formula; space group; functional; net magnetic moment (non-collinear calculation) [μB per formula unit]
Mn2FeGe3; Cmmm; r2SCAN, by a search for non-collinear orders; 6.20
Mn3Ni; P6_3/mmc, No. 194; r2SCAN, by a search for non-collinear orders; 0.00